Calculated properties

Compound  Space group  Case  Method  Remark  Result  measured
orthorhombic Cs1 Ir1 O6 W1  Imma  -  r2SCAN  -  V$_{zz}$ at the Ir nucleus -32.0 ×10²¹ V/m²; quadrupole asymmetry parameter for iridium 0.47  -
orthorhombic silver(III) oxide  Fdd2  positive charge carriers (holes)  HSE06 + SOC  -  thermopower at 600 K for a doping level of 1e+18 cm⁻³ 761 uV/K; thermopower at 600 K for a doping level of 1e+19 cm⁻³ 562 uV/K; thermopower at 600 K for a doping level of 1e+20 cm⁻³ 368 uV/K; thermopower at 600 K for a doping level of 1e+21 cm⁻³ 193 uV/K  -
tetragonal CuInS$_{2}$ (110)/tetragonal CdZnTe$_{2}$ (100) [zincblende (110)]  -  -  r2SCAN+rVV10 with HSE06 band edges  this method missed its lab check  valence-band edge of CuInS$_{2}$ above that of CdZnTe$_{2}$ -0.05 eV; conduction-band edge of CuInS$_{2}$ above that of CdZnTe$_{2}$ -0.39 eV  -
orthorhombic Cu1 O2 Ra1  Cmcm  -  r2SCAN  -  mean-field critical temperature 438 K; Weiss temperature θ$_{W}$ -346 K  -
cubic Au1 Ni4 Pu1  F$\bar{4}$3m  197Au Mössbauer spectroscopy  r2SCAN  -  Au Mössbauer ΔE$_{Q}$ 0.07 mm/s; V$_{zz}$ at the Au nucleus 0.66 ×10²¹ V/m²; quadrupole asymmetry parameter for gold 0.00  -
monoclinic S3 Sn4 Te1  Pm  -  HSE06 + SOC  -  zero-doping Seebeck coefficient at 300 K in the third most conductive principal direction -1110 uV/K  -
monoclinic Au1 Ga1 Ni1  C2/m  197Au Mössbauer spectroscopy  r2SCAN  -  Au Mössbauer ΔE$_{Q}$ -1.96 mm/s; V$_{zz}$ at the Au nucleus -18.1 ×10²¹ V/m²; quadrupole asymmetry parameter for gold 0.35  -
monoclinic Au2 Ba3 Bi4  C2/m  -  r2SCAN+rVV10  -  V$_{zz}$ at the Au nucleus 25.2 ×10²¹ V/m²; quadrupole asymmetry parameter for gold 0.58; Au quadrupolar coupling constant C$_{Q}$ (absolute value) 333 MHz; highest pure quadrupole resonance frequency of gold 175 MHz  -
α-iodic acid  -  -  r2SCAN+rVV10  -  vibrational Helmholtz free energy at 600 K 2 meV atom⁻¹  -
NaAuSnTe2  P2/c  -  r2SCAN+rVV10  -  V$_{zz}$ at the Au nucleus 30.7 ×10²¹ V/m²; quadrupole asymmetry parameter for gold 0.80  -
tetragonal Au1 Ir2 Ti2  P4/mbm  -  r2SCAN  -  Ir quadrupolar coupling constant C$_{Q}$ (absolute value) 63.0 MHz; highest pure quadrupole resonance frequency of iridium 33.1 MHz; V$_{zz}$ at the Au nucleus 17.6 ×10²¹ V/m²; quadrupole asymmetry parameter for gold 0.00; Au quadrupolar coupling constant C$_{Q}$ (absolute value) 233 MHz; highest pure quadrupole resonance frequency of gold 116 MHz  -
BaMg4Ag2Au  R-3m  197Au Mössbauer spectrum  r2SCAN  -  Au Mössbauer ΔE$_{Q}$ 0.83 mm/s; V$_{zz}$ at the Au nucleus 7.80 ×10²¹ V/m²; quadrupole asymmetry parameter for gold 0.00  -
monoclinic Hf2 Ni1 S4  Cm  positive charge carriers (holes)  HSE06 + SOC  -  thermopower at 600 K for a doping level of 1e+18 cm⁻³ 600 uV/K; thermopower at 600 K for a doping level of 1e+19 cm⁻³ 404 uV/K; thermopower at 600 K for a doping level of 1e+20 cm⁻³ 223 uV/K; thermopower at 600 K for a doping level of 1e+21 cm⁻³ 97 uV/K  -
monoclinic Al7 Ga1 N8  Cm  -  r2SCAN  -  refractive index for light polarized at θ = 0° from z and φ = 0° from x 2.076  -
monoclinic Ba1 H1 I3 O9  P2$_{1}$/c  hydrogen monovacancy, chemical potential limit: equilibrium with host decomposition phases  r2SCAN with HSE06 band edges  -  formation energy at the VBM for charge state +1 0.06 eV  -
monoclinic Bi2 Sb3  Cm  -  r2SCAN+rVV10  -  ΔH$_{f}$ -0.01 eV atom⁻¹  -
tetragonal Au2 Ga1 Sc2  P4/mbm  197Au Mössbauer spectroscopy  r2SCAN  -  Au Mössbauer ΔE$_{Q}$ 2.02 mm/s; V$_{zz}$ at the Au nucleus 16.6 ×10²¹ V/m²; quadrupole asymmetry parameter for gold 0.99  -
monoclinic C$_{4}$H$_{4}$N$_{8}$  P2$_{1}$/c  -  r2SCAN+rVV10 shifted to the HSE06 gap  -  Abbe number V$_{d}$ 12  -
La2NiIrO6  P21/c  -  r2SCAN  -  Ir spin moment magnitude (with SOC) 0.21 Bohr magnetons; spin contribution to the total magnetic moment with SOC 2.03 μB per formula unit  -
Ca3IrAl3Ge2  P-62m  193Ir Mössbauer spectrum  r2SCAN  -  Ir Mössbauer ΔE$_{Q}$ -2.38 mm/s; V$_{zz}$ at the Ir nucleus -15.4 ×10²¹ V/m²; quadrupole asymmetry parameter for iridium 0.00  -
monoclinic Ca1 Cu2 Sr3  C2/m  -  r2SCAN  -  V$_{zz}$ at the Ca nucleus 1.88 ×10²¹ V/m²; quadrupole asymmetry parameter for calcium 0.41; Ca quadrupolar coupling constant C$_{Q}$ (absolute value) 1.86 MHz; highest pure quadrupole resonance frequency of calcium 0.391 MHz  -
rhombohedral Cs1 Hg2 I6 U1  R$\bar{3}$  -  r2SCAN+U  -  V$_{zz}$ at the Hg nucleus 1.91 ×10²¹ V/m²; quadrupole asymmetry parameter for mercury 0.00  -
monoclinic Ag2 Pt1 Sr5  C2/c  -  r2SCAN  -  V$_{zz}$ at the Pt nucleus 4.77 ×10²¹ V/m²; quadrupole asymmetry parameter for platinum 0.87  -
cubic Au3 Bi4 Nd3  I$\bar{4}$3d  -  r2SCAN+rVV10  -  V$_{zz}$ at the Au nucleus -1.10 ×10²¹ V/m²; quadrupole asymmetry parameter for gold 0.00; Au quadrupolar coupling constant C$_{Q}$ (absolute value) 14.5 MHz; highest pure quadrupole resonance frequency of gold 7.26 MHz  -
monoclinic Cs2 S3 U1  C2/m  -  r2SCAN+rVV10  -  mean atoms-in-molecules (AIM) basin volume for Cs 37.3 Å^3; mean atoms-in-molecules (AIM) basin volume for U 20.6 Å^3; mean atoms-in-molecules (AIM) basin volume for S 33.2 Å^3  -
ilmenite-type zinc metastannate  -  native oxygen interstitial, defect formation energy minimized over growth conditions  r2SCAN with HSE06 band edges  -  formation energy at the VBM for charge state +2 1.40 eV  -
chalcopyrite CuAlSe2  I-42d  on the r2SCAN structure  G0W0@r2SCAN, plus r2SCAN's shift by spin-orbit coupling  -  theoretical E$_{gap}$ 2.42 eV  band gap = 2.7 eV (chalcopyrite, 298 K)
OsOBrCl  Imm2  189Os Mössbauer spectrum  r2SCAN+rVV10  -  quadrupolar coupling constant at the Os nucleus -25.87 mm/s; V$_{zz}$ at the Os nucleus -36.3 ×10²¹ V/m²; quadrupole asymmetry parameter for osmium 0.19  -
cubic C3 Cs1 Mn1 N3  Fm$\bar{3}$m  T = 600 K  r2SCAN  -  frequency at 90% cumulative lattice thermal conductivity for 100 nm grains 350 cm^-1  -
orthorhombic Ac4 Br5 Ir1  Immm  193Ir Mössbauer spectroscopy  r2SCAN+rVV10  -  Ir Mössbauer ΔE$_{Q}$ -7.12 mm/s; V$_{zz}$ at the Ir nucleus -44.3 ×10²¹ V/m²; quadrupole asymmetry parameter for iridium 0.51  -
rhombohedral As2 Ge3 Te6  R$\bar{3}$m  positive charge carriers (holes)  r2SCAN + SOC  The undoped crystal's own electrons and holes change the coefficient by 10 μV/K or more up to 10¹⁸ per cm³ at 300 K, up to 10¹⁹ at 600 K and up to 10²⁰ at 900 K, and the second set's often at heavier doping and lower temperature too. Those values hang on the gap, and on giving electrons and holes the same relaxation time. r2SCAN usually makes a gap too narrow  maximum PF/τ at 300 K with a Seebeck coefficient of at least 100 μV/K in magnitude 29 ×10¹⁰ W/(m K² s)  -
Pnma GeS(100) on Pnma MgB4(100)  -  -  r2SCAN+rVV10  -  interface dipole Δ 0.92 eV  -